crystal & space group & case & functional & result \\
\hline
Ca₂BaBr₆ & P3̄1m & Ba_Ca⁰ center, 27-atom cell & HSE06 & calculated largest Eg near the Fermi energy 5.936 eV; calculated energy gap between occupied and unoccupied states 5.936 eV \\
NiCsC₂N₂Cl & I4/mmm & Niᵢ⁰ center, 28-atom cell, from the pure elements & r2SCAN & E_form 2.02 eV \\